DFT results

We ran r2SCAN+SOC on VMoC [P3m1] and found that its density of states within about 0.2 eV of the Fermi level is 0.475 states/eV per atom and its mean Fermi velocity is 4.824 10⁵ m/s.
When the (100) surface of Th2Pd2In [P4/mbm] (15.6 Å film) is calculated with r2SCAN+D3(BJ)-ATM+SOC, the density of states within about 0.2 eV of the Fermi level is 0.764 states/eV per atom.
When the (100) RuWO5 surface [Pmma] (t_film = 7.7 Å) is calculated with r²SCAN, the density of states within about 0.2 eV of the Fermi level is 0.379 states/eV per atom.
We ran GGA-PBEsol on the (001) ScIrGa surface [Pnma] (t_film = 15.0 Å) and found that its density of states within about 0.2 eV of the Fermi level is 0.601 states/eV per atom.
We ran optB88-vdW on the (110) Ti2NbC2N surface [I4mm] (t_film = 13.0 Å) and found that its density of states within about 0.2 eV of the Fermi level is 0.377 states/eV per atom.
We ran GGA-PBEsol on a (110)-oriented film of NbRh2Al (around 8 angstroms thick, outermost aluminum swapped out for cadmium) (remark: doubtful) and found that its density of states within about 0.2 eV of the Fermi level is 0.698 states/eV per atom.
When TiRu2Pt2Al3 [P4mm] is calculated with HSE, the density of states within about 0.2 eV of the Fermi level is 0.215 states/eV per atom.
When the (10-10) Sr2Pt3Zn6 surface [P-62m] (t_film = 13.3 Å) is calculated with SG4, the density of states within about 0.2 eV of the Fermi level is 0.423 states/eV per atom.